DFT results

Mg5ZnN4 (space group Pmmn, #59), C_N center (6-fold site), site fraction 1/16; mBEEF; net spin magnetisation per cell 1 Bohr magnetons; largest on-site spin moment 0.319 Bohr magnetons
Mg2SiO4 (space group Cmc21), W substituting for Si, 1 in 10; PBEsol (remark: doubtful: the run may have ended in a false, metastable or unconverged electronic or spin state); net spin magnetisation per cell 2 Bohr magnetons
K2LiBO3 (space group C2, #5), neutral V_K center (14-fold site), 28-atom supercell; optB88-vdW; net spin magnetisation per cell 1 Bohr magnetons; largest on-site spin moment 0.164 Bohr magnetons
Na2MgH4S2O8 (space group P-1, #2), As_O center (site 4 of 4), site fraction 1/16; PBEsol+SOC; net spin magnetisation per cell 0.995 Bohr magnetons; largest on-site spin moment 0.317 Bohr magnetons; magnitude of the largest atomic orbital magnetic moment 0.015 Bohr magnetons
hexalithium uranate (space group R-3m, #166), N_O center, site fraction 1/24; rVV10+U; net spin magnetisation per cell 1 Bohr magnetons; largest on-site spin moment 0.342 Bohr magnetons
paraelectric SnPS3, Se_P center, site fraction 1/8; r2SCAN; net spin magnetisation per cell 1 Bohr magnetons; largest on-site spin moment 0.428 Bohr magnetons
Ni3In (space group P6_3/mmc, #194), Na_In center, site fraction 1/6; PBEsol (remark: doubtful); net spin magnetisation per cell 4.514 Bohr magnetons
Ba2HfOS3 (space group Immm), As substituting for S (next to 1 Hf), 1 in 15; r²SCAN+rVV10; net spin magnetisation per cell 1 Bohr magnetons; largest on-site spin moment 0.514 Bohr magnetons
tantalum(V) oxide (space group Cmmm, #65), Mo_Ta center, 12.5% Mo doping; HSE06; net spin magnetisation per cell 1 Bohr magnetons; largest on-site spin moment 0.859 Bohr magnetons
scheelite-type calcium molybdate, N_O center, 6.25% N doping; vdW-DF; net spin magnetisation per cell 1 Bohr magnetons; largest on-site spin moment 0.635 Bohr magnetons
K2MgH4Cr2O10 (space group P-1, #2), As_O center (site 3 of 5), site fraction 1/20; LDA+U; net spin magnetisation per cell 1.001 Bohr magnetons; largest on-site spin moment 0.276 Bohr magnetons
hexagonal β-CuCNS, B substituting for Cu, 1 in 8; r2SCAN; net spin magnetisation per cell 2 Bohr magnetons; largest on-site spin moment 0.258 Bohr magnetons
wolframite indium niobate, Ge_Nb center, site fraction 1/4; BLYP; net spin magnetisation per cell 1 Bohr magnetons; largest on-site spin moment 0.315 Bohr magnetons
stannite copper cadmium germanium selenide (space group I-42m, #121), Ru_Cu center, 10% Ru doping; r2SCAN; net spin magnetisation per cell 3 Bohr magnetons; largest on-site spin moment 1.939 Bohr magnetons
NaBeP (space group P6_3/mmc, #194), neutral Na_Be center, 54-atom supercell; PBEsol; net spin magnetisation per cell 1 Bohr magnetons; largest on-site spin moment 0.105 Bohr magnetons
Cd2Zn3SSe4 (space group R3m, #160), neutral V_Zn center (site 1 of 3), 30-atom supercell; PBEsol (remark: doubtful); net spin magnetisation per cell 0.221 Bohr magnetons; largest on-site spin moment 0.033 Bohr magnetons
delafossite copper indium oxide, Fe_In center, site fraction 1/7; r2SCAN; net spin magnetisation per cell 4.999 Bohr magnetons; largest on-site spin moment 4.101 Bohr magnetons
Cu8Ge (space group I4/mmm, #139), Co_Cu center (next to 10 Cu and 2 Ge), site fraction 1/24; PBEsol (remark: doubtful); net spin magnetisation per cell 0.926 Bohr magnetons; largest on-site spin moment 0.798 Bohr magnetons
TeSO4 (space group Cc, #9), N_O center (site 2 of 4), site fraction 1/16; MS0; net spin magnetisation per cell 1 Bohr magnetons; largest on-site spin moment 0.200 Bohr magnetons
Ba3CaF8 (space group I4/mmm), neutral Ba vacancy (site 1 of 2), 24-atom cell; PBEsol (remark: doubtful: it relaxed to a cell whose proportions differ from the given one's by over 8%); net spin magnetisation per cell 2 Bohr magnetons; largest on-site spin moment 0.109 Bohr magnetons
iron(III) phosphate (space group C2, #5), Ge_P center, site fraction 1/4; PBEsol (remark: doubtful); net spin magnetisation per cell 0.113 Bohr magnetons; largest on-site spin moment 3.633 Bohr magnetons
MgZn7S5Te3 (space group Cm, #8), Bi_S center (site 4 of 5), site fraction 1/10; r²SCAN+rVV10; net spin magnetisation per cell 1 Bohr magnetons; largest on-site spin moment 0.214 Bohr magnetons
epsilon-iron, Al_Fe center, site fraction 1/36; PBEsol (remark: doubtful: the cells may be in different spin or electronic states, so their differences needn't come from the stated change); net spin magnetisation per cell 3.498 Bohr magnetons
CdI2-type nickel dioxide, Zn_Ni center, 16.7% Zn doping; LDA (VWN)+U; net spin magnetisation per cell 2 Bohr magnetons; largest on-site spin moment 0.253 Bohr magnetons
Li2SnI4 (space group P-1, #2), neutral V_I center (5-fold site), 35-atom supercell; PBEsol; net spin magnetisation per cell 1 Bohr magnetons; largest on-site spin moment 0.236 Bohr magnetons
Rb6Ag3Cr3Se2Cl16 (space group P1, #1), pair in the middle configuration; r2SCAN (remark: doubtful: the run may have ended in a false, metastable or unconverged electronic or spin state); net spin magnetisation per cell 9 Bohr magnetons; E_int of the pair (< 0 for attraction) -0.407 eV
Gd3AlO6 (space group Cmc2_1, #36), neutral Cu_i center, 40-atom supercell; MS-PBEl; net spin magnetisation per cell 85 Bohr magnetons; largest on-site spin moment 6.914 Bohr magnetons
Ba2MgSbO6 (space group Fm-3m, #225), Mn_Sb center, site fraction 1/4; r²SCAN+SOC; net spin magnetisation per cell 1.991 Bohr magnetons; largest on-site spin moment 2.269 Bohr magnetons; magnitude of the largest atomic orbital magnetic moment 0.021 Bohr magnetons
LiSrP (space group P-6m2), La substituting for Sr, 1 in 8; PBEsol+D3(BJ); net spin magnetisation per cell 0.926 Bohr magnetons; largest on-site spin moment 0.085 Bohr magnetons
Ga3BP4 (space group P-4m2, #115), Sn_Ga center (site 2 of 2), site fraction 1/12; optB88-vdW (remark: doubtful); net spin magnetisation per cell 0.023 Bohr magnetons; largest on-site spin moment 0.008 Bohr magnetons
wurtzite silicon carbide, W_Si center, site fraction 1/36; HLE17; net spin magnetisation per cell 2.014 Bohr magnetons; largest on-site spin moment 1.580 Bohr magnetons
rutile germanium oxide, Nb_Ge center, site fraction 1/8; r²SCAN+D3(BJ); net spin magnetisation per cell 1 Bohr magnetons; largest on-site spin moment 0.529 Bohr magnetons